Rh2CaBa3O9 in No. 164; hybrid DFT (HSE06) (remark: doubtful: the run may have ended in a false, metastable or unconverged electronic or spin state); density of states N(E) averaged over approximately EF ± 0.4 eV 0.174 states/eV per atom; spin polarization near EF -100 %